Simulation summary

Calculations on the Mg$_{\mathrm{Al}}$–H$_{\mathrm{i}}$ complex in corundum (alumina) (charge +2, spin 1, about C1 symmetry, nucleus: Al with 6 O at 1.83 to 2.01 Å, 1.99 Å from the atom with the most spin) with hybrid DFT (HSE06) (remark: the isotropic part lacks core polarization) yield a principal ²⁷Al hyperfine coupling of smallest magnitude of -12.1 MHz, a ²⁷Al principal hyperfine constant A$_{ii}$ (middle in magnitude) of -12.4 MHz and a principal ²⁷Al hyperfine coupling of largest magnitude of -13.7 MHz.
Calculations on Si$_{\mathrm{N}}$ in wurtzite aluminum nitride (charge 0, spin 1/2, about C1 symmetry, nucleus: Al with 4 N at 1.87 to 1.90 Å, 4.84 Å from the atom with the most spin, mean of 2 alike) with hybrid DFT (HSE06) (remark: rough, as it's sensitive to the k-mesh; the isotropic part lacks core polarization) yield a principal ²⁷Al hyperfine coupling of smallest magnitude of 3.36 MHz, a ²⁷Al principal hyperfine constant A$_{ii}$ (middle in magnitude) of 3.39 MHz and a principal ²⁷Al hyperfine coupling of largest magnitude of 8.60 MHz.